Simulation summary

When cubic magnesium zinc telluride (Mg₃ZnTe₄) (P4̄3m, No. 215) is calculated with r²SCAN+rVV10, the energy of formation is -0.89 eV per atom.
When the (11-20) surface of Zr3O (R-3c) is calculated with r²SCAN, the work function is 3.63 eV.
When rhombohedral strontium calcium oxide (Sr₄CaO₅) (R3̄m, No. 166) is calculated with r²SCAN, the volume is 16.5 Å³ per atom.
When monoclinic O₄SrTe (P2₁/c, No. 14) is calculated with G0W0 with the Bethe-Salpeter equation (from r²SCAN), the calculated optical gap by G0W0 and the Bethe-Salpeter equation is 4.46 eV, the energy of the lowest direct exciton by G0W0 and the Bethe-Salpeter equation is 4.47 eV and the binding energy of the lowest singlet exciton on G0W0's levels is 0.936 eV.
We ran AMSET without the carriers' screening of phonons (r²SCAN's bands fitted to HSE06's, with spin-orbit coupling) on chalcopyrite ZnSnP2 (I-42d) and found that its share of polar phonons in the pure crystal's scattering of holes at 600 K is 85 %, its ratio of the best axis's peak power factor with holes at 600 K by AMSET to the worst axis's at that doping is 1.1, its peak power factor with holes at 600 K by AMSET along the best axis is 53.7 μW/(cm K²), its conductivity with 10¹⁹ holes per cm³ at 600 K by AMSET is 92 S/cm and its mobility with 10¹⁹ holes per cm³ at 600 K by AMSET is 57 cm²/(V s).
When CdSnTeO6 (P312) is calculated with HSEsol (remark: without LO-TO splitting), the top optical phonon is 721 cm⁻¹.
When Ca2Si2As3P (C2) is calculated with r²SCANh, the calculated least direct gap is 2.27 eV, the calculated band gap with spin-orbit coupling is 1.84 eV, the density is 3.47 g/cm³ and the energy above competing phases is 62 meV/atom.
When W4Mo5 (I4/mmm) is calculated with r²SCAN, the ratio of the second-greatest to the greatest of the three principal plasma energies is 0.98, the share of sunlight that a flat surface absorbs is 36 %, the transmittance of daylight through a film 200 nm thick is 0.00 %, the plasmonic quality −ε1/ε2 at 555 nm is 0.00, the reflectance at 555 nm is 57 % and the contrast of the reflectance between polarisations at 555 nm is 0 points.